Simulation summary

Within r2SCAN+rVV10, the reaction [C6H6N]* + RuCpEt(CO)2 → Et* + [C6H6N]Ru(C5H5)(CO)2 (RuCpEt(CO)2 = dicarbonyl(cyclopentadienyl)(ethyl)ruthenium) at a full inhibitor layer of aniline (bound by aniline → C6H6N* + ½ H2; 5.4 per nm²), less one molecule per cell, on bare (111) face of copper (1.48 nm² cell) (remark: not checked against measurements; a lower path may exist; a surface atom is drawn up, over an unknown barrier; from a constrained structure, not a true saddle) is found to have a transition-state level, with the zero of energy at the separated reactants of 3.91 eV and an E$_{TS}$ − E$_{IS}$, with the adsorbed state as initial state (IS) of 4.48 eV.